{"formula": "Pt7Ge", "sg": "Fm-3m", "case": "(331) surface", "xc": "r2SCAN meta-GGA", "surface formation energy [J m-2]": 1.58}
{"formula": "orthorhombic VYO3", "case": "(1 2 1)-oriented surface", "xc": "r2SCAN meta-GGA", "surface formation energy [J m-2]": 1.46}
{"formula": "SnHgLi2Se4", "sg": "Pc, No. 7", "xc": "r²SCAN+rVV10", "D_calc [g/cm^3]": 5.18, "signed distance to the hull of all other phases (positive above) [meV atom⁻¹]": -10, "cohesion energy [eV/atom]": 3.07, "measured": "SnHgLi2Se4 (Pmn21): density = 5.219 g/cm³ (single crystal, calculated from X-ray cell)"}
{"formula": "AlMg2AgTe4", "sg": "I-42m, No. 121", "xc": "r2SCAN meta-GGA", "volume [Å^3/atom]": 32.4}